Calculated properties

[hybrid DFT (HSE06)] YInSe3 in P21/m, (010) surface, 6.2 Å film: ionization potential = 5.6 eV
[hybrid DFT (HSE06)] Hf4SnC2Se in P-6m2, (11-20) surface, 6.7 Å film (remark: doubtful: it includes the strain energy of another functional's geometry): surface energy = 2.2 J/m²